Simulation summary

Task: estimate the LDA result for the (100) face of Ti2NbB4 in No. 71 (7.6 Å thin film).
Answer: electronic DOS in a window of about ±0.2 eV centered on the Fermi energy 0.505 states/eV per atom